Calculated properties

compound, space group, case, theory, remark, result
"Si(111) with a full monolayer of Cl, one bound to each top Si atom", -, "surface Si atom (bonded to 3 Si, and to Cl of the adsorbate; 2.7 Å below the adsorbate-free surface's top heavy atom) beside reacted ClF3 (split into Cl (on Si), 2 × F (on Si) and Cl2FSi (with Cl2Si from the slab, with no bond to the surface)), coverage 0.87 per nm²", r2SCAN on r2SCAN+rVV10 geometries, other products may be lower, Bader charge on Si in the ground state 0.42 e; atoms-in-molecules (AIM) charge on Si with the core vacancy present and its charge counted -0.63 e
beta-Si3N4, "P63/m, hexagonal", "magnesium-silicon pair (Mg_Si–Si_N), charge -1, on the N site with 3 Si at 1.73 Å", r2SCAN, -, "mean net Bader charge of 2 silicon atoms located 3.1 Å from the center of the defect (algebraically lower of 2 site types there) 1.79 e; average Bader charge of 2 Si atoms 3.1 Å from the defect center (higher-valued of 2 types at that distance) 3.09 e; avg. Bader charge (2 Si sites, 3.2 Å from defect center) 3.08 e; Bader partial charge q on one silicon atom lying 3.3 Å from the defect center 3.08 e; Bader partial charge q on one nitrogen atom lying 3.4 Å from the defect center -2.34 e; Bader partial charge q on one nitrogen atom lying 3.7 Å from the defect center -2.32 e"
"Si0.5Ge0.5(100)-(2×1), with one H on each dimer atom", -, "surface Si atom (bonded to H, Si and Ge, and to C of the adsorbate; level with the adsorbate-free surface's top heavy atom) beside intact adsorbed CH2, coverage 0.82 per nm²", r2SCAN on r2SCAN+rVV10 geometries, "one random arrangement of the alloy; partly dissociated, with a bond stretched by over 18%; at best metastable, as a reacted form is lower; a bond of the surface opens", Bader charge on Si in the ground state 1.45 e; atoms-in-molecules (AIM) charge on Si with the core vacancy present and its charge counted 0.27 e
low quartz SiO2(10-10) with 7.6 vicinal hydroxyls per nm², -, "Si atom (in C5H16NSi, which has no bond to the surface; bonded to N and 3 C) of reacted SiMe3(NMe2) (turned into C5H16NSi (with H from the slab, with no bond to the surface)), coverage 0.76 per nm²", r2SCAN on r2SCAN+rVV10 geometries, other products may be lower, Bader charge on Si in the ground state 2.84 e; atoms-in-molecules (AIM) charge on Si with the core vacancy present and its charge counted 2.00 e; adsorbate Bader electron gain in the core-hole state (overstates charge transfer) 0.07